Computed values

| Formula | Space group | System | Theory | Remark | Result |
|---|---|---|---|---|---|
| zinc-blende gallium phosphide | F-43m | H interstitial defect paired with substitutional Te on the P site, charge +1, spin 1/2, about Cs symmetry, nucleus: Ga with 3 P at 2.32 to 2.36 Å, 1 H at 2.61 Å and 1 Te at 2.66 Å, 3.69 Å from the atom with the most spin | PBEsol on HSE06 geometries | this charge is never the stable one | atomic spin population (Voronoi partitioning) 0.039 electrons |
| rupture of the Si–N bond of Si(NHSiH3)(OH)2-NHSiH3 (a molecular model of silicon nitride) by the OH⁻ anion together with the N(CH3)4⁺ cation in water | - | with 3 extra water molecules treated explicitly, 1 mol L⁻¹ preassembled etchant, via an associative pathway | ωB97M-V/SMD//B3LYP-D4 | this method missed its lab check | Gibbs energy change ΔG for forming the prereaction complex from the separated reactants at 25 °C -18.7 kJ/mol; free energy of the Si–O bond-forming transition state TS1 relative to the isolated reactants at 25 °C 35.1 kJ/mol; Gibbs free energy of the first intermediate (adduct) relative to the separated reactants at 25 °C 8.0 kJ/mol; Gibbs energy ΔG of transition state 2 (transfer of hydrogen) relative to the infinitely separated reactants at 25 °C 39.7 kJ/mol; free energy of intermediate 2 (an adduct) with respect to the isolated reactants at 25 °C 31.8 kJ/mol; ΔG(separated reactants → product complex) at 25 °C -37.6 kJ/mol |
| inward diffusion of H at the Al-terminated NiAl(100) surface | - | 1.5 H atoms/nm², from its most stable site on the surface to that up to 2.15 Å deep, no tunneling | r²SCAN+rVV10 + harmonic transition-state theory on rescaled rev-vdW-DF2 geometries and vibrations | not checked against measurements | log₁₀ k (T = 200 °C, k in s⁻¹) -3.3; log₁₀ k (T = 300 °C, k in s⁻¹) -0.5; log₁₀ k (T = 400 °C, k in s⁻¹) 1.5 |
| bond scission of adsorbed CCHCHCC that gives CHCC* and CHC* on the Si-terminated (110) surface of Mo5Si3 | - | - | rev-vdW-DF2 | this method missed its lab check | forward barrier Ea,fwd, referenced to the adsorbed reactant 1.83 eV |
| surface reaction HCOOH(ads) → HCO(ads) + OH(ads) on C6H6-covered Mo(110) (1.7 C6H6 per nm²) | - | in-plane cell area 1.75 nm² | r²SCAN+rVV10//rev-vdW-DF2 | not checked against measurements | reaction energy with each species adsorbed separately -1.55 eV |
| amorphous In-Ga-O with In:Ga = 1:1 | - | Ga atom (bonded to 5 O; 3.78 Å from the defect) at interstitial H (charge -1; as a hydroxyl; nearest metals Ga at 2.4 Å, In at 2.7 Å, In at 2.8 Å, Ga at 3.0 Å and Ga at 3.1 Å) | r2SCAN | such values missed their lab check; a learned potential made the glass; it may ionize in a larger cell; metals trap two of the electrons, and in HSE06 such forms are almost never as stable as charge +1 | ⁷¹Ga QCC (C_Q) -11.6 MHz; EFG asymmetry parameter η 0.51 |
| GeS2 with an amorphous structure | - | reaction S-S + CH3OH → S-OCH3 + H-S of one molecule with one S-S bond, d(S–S) = 2.05 Å for a single typical bond, attacked S: 1 S, 1 Ge, leaving S: 1 S, 1 Ge, 93° to the bond | r²SCAN+rVV10 | a learned potential made the glass | ΔZPE of the pre-reaction complex (vs. free molecule + bare glass) 0.06 eV; ΔZPE of reaction (vs. free molecule + bare glass) -0.03 eV |
| HfO2 | Pca21 | W on Hf's site, net spin 1 μB at charge -3 and 0 μB at charge -4 | r2SCAN | such values missed their lab check | structural relaxation energy of the q = -3 state from the atomic positions of the q = -4 state 1.12 eV; Huang–Rhys S of the final charge state -3 after a vertical transition at the geometry of charge state -4 52; effective phonon energy ħΩ in charge state -3, along the -3/-4 configuration coordinate 17 meV; structural relaxation energy of the q = -4 state from the atomic positions of the q = -3 state 0.87 eV; Huang–Rhys S of the final charge state -4 after a vertical transition at the geometry of charge state -3 42; effective phonon energy ħΩ in charge state -4, along the -3/-4 configuration coordinate 15 meV |
| 4H-silicon carbide | - | substitutional Cl on the C site paired with C on the Si site, 4H polytype, charge +2, spin 1/2, on the hexagonal site of Si and the quasi-cubic site of C, about Cs symmetry, nucleus: Si with 4 C at 1.87 to 1.91 Å, 2.61 Å from the atom with the most spin, mean of 2 alike | r²SCAN on HSE06 geometries | - | atomic spin population (Voronoi partitioning) 0.035 electrons |
| tantalum diboride | P6/mmm | interstitial C diffusion, highest-D direction, (001) in-plane, exposed to CH4 and H2 each at 1 bar, Henrian behavior and no compound precipitation assumed | PBEsol + harmonic transition-state theory on rescaled r²SCAN geometries and vibrations | not checked against measurements; the real crystal is probably full of vacancies, unlike this ideal one | log₁₀ of the permeability Φ (atoms m⁻¹ s⁻¹) at 100 °C -71.6; log₁₀ of the permeability Φ (atoms m⁻¹ s⁻¹) at 400 °C -27.1; log₁₀ of the permeability Φ (atoms m⁻¹ s⁻¹) at 800 °C -6.3 |
| α-cristobalite SiO2(101) with 4.9 single silanols per nm² | - | reaction O-AlMeCl* + H2O2 → O-AlCl(OOH)* + CH4 (co-reactant's ligand exchange; following O-H* + AlMe2Cl → O-AlMeCl* + CH4; the grafted Al is bonded to one O and one OH of the surface), 1.63 nm² cell | transition-state theory on HSE06-D3(BJ)//r²SCAN+rVV10 | r2SCAN+rVV10 missed its lab check on barriers | log10 k for the surface reaction of the adsorbed reactant (k in s⁻¹, 300 °C) 3.4; log10 k for the surface reaction of the adsorbed reactant (k in s⁻¹, 400 °C) 4.7 |
| wurtzite AlN | P63mc | Zr on Al's site, charge -1, spin 1, about C3v symmetry, nucleus: Zr with 5 N at 2.14 to 2.66 Å, part of the defect and with the most spin | r²SCAN on HSE06 geometries | hardly checked against measurements for such a metal; much of the isotropic part may be the PAW potential's error; the isotropic part is numerically unsure by about 3 MHz; the orbital term is left out, and may be large; the isotropic part lacks core polarization; in a test radical the isotropic part was over 25% off the all-electron value | ⁹¹Zr isotropic hyperfine coupling constant 60.1 MHz |
| ordered Hf0.5Zr0.5O2 | Pc | substitutional Ta on the Hf site paired with substitutional N on the O site, polar orthorhombic phase, Hf and Zr in alternate (001) planes, charge 0, on the O site with 2 Hf at 2.13 to 2.25 Å and 2 Zr at 2.13 to 2.26 Å, atom: Zr with 6 O at 2.05 to 2.28 Å and 1 N at 2.12 Å, 2.1 Å from the defect | r2SCAN | - | ground-state Bader charge of Zr 2.63 e; Zr Bader charge variation ΔQ with respect to the perfect lattice -0.04 e |
| B-segregated Rh(111)/Ti(0001) coincidence interface | - | interstitial solute at its most stable position, 1.00 nm² of interface per solute, lattices rotated 13.9° and matched at 16:13 surface cells, imposed titanium strains 1.6% and 1.6% | r2SCAN | not checked against measurements; an idealized interface, with no sites tried inside the Ti; a lower structure may exist | energy of the segregated solute minus that of the solute on an interstitial site in bulk Rh -0.24 eV |
| hydroxylated m-ZrO2(001) surface at a bridging OH coverage of 7.5 nm⁻² | - | band of the O-H stretch of hydrogen-bonded OH bonded to two Zr (2 modes per cell) at the reacting site before the step O-H* + HfCl4 → O-HfCl3* + HCl, in-plane cell area of 1.1 nm² | rev-vdW-DF2 | - | mean length of the bonds involved in the stretch 0.988 angstrom |
| Ti54Si36O10 as a non-crystalline solid | - | generated by melt quenching | LDA on PBEsol geometries | a learned potential made the glass | density of states at the Fermi level 0.72 states/(eV atom) |
| gallium antimonide | F-43m | interstitial Zn at the Sb core of the 30° Shockley partial, Burgers vector 1/6⟨112⟩, line along ⟨110⟩, glide plane (111), core structure: glide set, with its core atoms paired along the line, one defect per 17.3 Å of line | r2SCAN | - | nearest-neighbor distance of Zn at the dislocation core, charge state 0 2.52 angstrom; q_Löwdin(Zn) at the dislocation core, defect charge q = 0 1.10 e; distance of the lowest-energy site from the dislocation core centre, charge state 0 1.3 angstrom; ΔV/V (Voronoi) of its most favorable site in the clean core (q = 0) 3.4 % |
| orthorhombic molybdenum trioxide | - | W interstitial defect | DD-RSH-CAM | a lower state may be missing; spin-orbit coupling matters here, and is left out; less sure for a partly filled d or f shell; this method missed its lab check | charge-state transition level (4+/3+) referenced to the VBM 2.54 eV; charge-state transition level (4+/3+) under the CBM 2.12 eV; charge-state transition level (3+/2+) referenced to the VBM 3.04 eV; charge-state transition level (3+/2+) under the CBM 1.62 eV |
| zirconium disilicide | Cmcm | dissolved Hf, element-rich limits at μi = μi(pure element) or where a vacancy formation energy reaches zero, other compounds neglected | PBEsol on r²SCAN geometries | the same calculation in r2SCAN missed its lab check | activation energy for Zr-vacancy-mediated diffusion at equilibrium under Zr-rich conditions, referenced to the most stable site 9.10 eV; activation energy for Zr-vacancy-mediated diffusion at equilibrium under Si-rich conditions, referenced to the most stable site 6.79 eV |
| bare InP(110) surface | - | Cl atom (bonded to In of the surface) of reacted SiCl4 (split into Cl3Si (on P) and Cl (on In)), θ = 0.68 nm⁻² | PBEsol ΔSCF on r²SCAN+rVV10 geometries | not checked against measurements; other products may be lower | Cl 2p3/2 core-level shift (CLS) from the line of Cl bound to Si in gas-phase SiCl4 -4.10 eV |
| alpha-alumina | R-3c | substitutional F on the O site paired with substitutional Ca on the Al site, charge -1, spin 1/2, about C1 symmetry, nucleus: O with 4 Al at 1.86 to 1.98 Å, 1.91 Å from the atom with the most spin | PBEsol on HSE06 geometries | this charge is never the stable one | ¹⁷O Fermi contact term -61.7 MHz; anisotropic ¹⁷O hyperfine coupling constant b (A∥ = a + 2b) -3.00 MHz; eQV_zz/h at the ¹⁷O nucleus 2.23 MHz; atomic spin population (Voronoi partitioning) 0.029 electrons |
| beta-silicon nitride | - | H interstitial defect paired with a vacancy on the Si sublattice, net magnetization 0 μB (q = +1), 1 μB (q = 0), metastable geometry for q = 0 | DD-r²SCAN | the same atoms are lower as another defect; such values missed their lab check | vertical optical emission energy, conduction band to defect, charge +1 before capture 3.54 eV; vertical photoionization energy for electron emission from charge state 0 6.45 eV; vertical emission energy for radiative capture of a hole by the defect in charge state 0 0.50 eV; vertical valence-band-to-defect transition energy, initial charge +1 3.41 eV |
| intragranular diffusion of Y in bulk Rh | - | - | PBEsol | the same calculation in r2SCAN missed its lab check | energy of substitutional Y above the most favourable Y configuration there 0.00 eV; excess energy of the Y_Rh–V_Rh defect complex over the most favorable Y state there 1.53 eV |
| F/W(110) with 14.2 F per nm² added to the bare surface | - | one impact of a neutral 25 eV Ar atom, incident along the normal, aimed at a point 0.1 Å from the middle of the widest gap between the top atoms, on a line that passes 1.92 Å from F 1.6 Å above the top and 1.74 Å from F 1.2 Å above the top, slab at 0 K, depths below the host's highest atom, negative above it | r²SCAN molecular dynamics | one trajectory, not a mean | potential energy gain after 40.9 fs 10.61 eV; potential energy gain after 51.5 fs 8.23 eV; potential energy gain after 61.9 fs 8.24 eV; potential energy gain after 71.9 fs 9.27 eV; potential energy gain after 81.7 fs 8.90 eV; potential energy gain after 91.6 fs 9.16 eV |
| OH-terminated amorphous InGaZnO4 (6.9 OH nm⁻²) | - | band of the O-H stretch of hydrogen-bonded OH bonded to two Zn (the lower in wavenumber of 2 such; one mode per cell) at the reacting site after the step O-MoO2Cl* + H2O → O-MoO2(OH)* + HCl (earlier: MoO2Cl2 binds at O-H and loses Cl as HCl), in-plane cell area of 1.2 nm² | rev-vdW-DF2 | one small patch, and a learned potential made the glass; the product may have lower forms | mean length of the bonds involved in the stretch 0.990 angstrom |
| bare Ir(111) | - | ordered monolayer of the sulfonic acid C12H26O3S (R-SO3H → RSO3* + ½ H2, R = dodecyl), 3.93 molecules per nm², 1 per cell | optB88-vdW on rev-vdW-DF2 geometries | not checked against measurements; noisy by about 0.05 eV | work function of the bare surface 5.77 eV |
| amorphous In-Ga-Zn oxide (In:Ga:Zn = 1:2:1) | - | Zn atom (neighbours O at 2.01, 2.02, 2.03 and 2.07 Å; nearest metal Ga at 2.73 Å; 2.53 Å from the defect) at an O vacancy holding one H (charge 0; as H on metal; the missing O was bonded to 2 Ga and 1 Zn; nearest metals Ga at 1.7 Å, Ga at 1.9 Å, Zn at 2.6 Å, Ga at 3.0 Å and Ga at 3.2 Å) | HSE06 on r²SCAN geometries | a learned potential made the glass; it may ionize in a larger cell; this form is never the stable one in HSE06 | s-projected atomic spin population (PAW sphere) 0.022 electrons; α minus β p-electron population in the atom's PAW sphere 0.022 electrons; atomic d spin population ρd within the PAW radius 0.016 electrons |
| monoclinic As2Se3 | P21/c | Ni on As's site, on the 4e site with 3 Se neighbours at a mean 2.42 Å | HSE06 | - | dNN(Ni–Se) at q = +1 2.34 angstrom; Ni off-site displacement, q = +1 0.38 angstrom; dNN(Ni–Se) at q = 0 2.38 angstrom; Ni off-site displacement, q = 0 0.44 angstrom; dNN(Ni–Se) at q = -1 2.40 angstrom; Ni off-site displacement, q = -1 0.36 angstrom |
| gallium on the silicon site near the interface of Si3N4 on polar-face GaN | - | 5.6 Å into the amorphous Si3N4 from interface 1, the Ga face, (0001), of GaN against Si3N4, at a site bonded to 4 N, Fermi level at the VBM of GaN, against α-Ga and Si | r2SCAN | one site in one model; not checked against measurements | defect formation energy in charge state 0 1.88 eV; defect formation energy in charge state -1 2.90 eV |
| wurtzite cadmium selenide | - | Ar interstitial defect | r²SCAN+rVV10 with HSE06 band edges | a lower state may be missing | only stable charge state 0.00 e |
| W2C | P-31m | V migration by the interstitial mechanism | PBEsol on r²SCAN geometries | not checked against measurements | in-plane migration barrier, (001) plane 1.26 eV; migration barrier in all three dimensions 2.20 eV; dissolution energy of V at the rate-limiting saddle point (reference: bulk vanadium) 5.16 eV |
| amorphous multicomponent oxide with In, Ga and Zn cations in a mole ratio of 5:1:3 | - | Zn atom (neighbours O at 1.90, 2.00 and 2.05 Å; H at 1.62 Å; nearest metal In at 2.75 Å; 1.62 Å from the defect) at an O vacancy holding one H (charge -1; as H on metal; the missing O was bonded to 3 In and 1 Zn; nearest metals In at 2.0 Å, In at 2.0 Å, Zn at 2.3 Å, In at 2.5 Å and In at 3.7 Å) | r2SCAN | such values missed their lab check; a learned potential made the glass; it may ionize in a larger cell; metals trap two of the electrons, and in HSE06 such forms are almost never as stable as charge +1; the sign means little, as η is near 1 | ⁶⁷Zn NMR quadrupolar coupling parameter C_Q -17.1 MHz; EFG asymmetry parameter η 0.94 |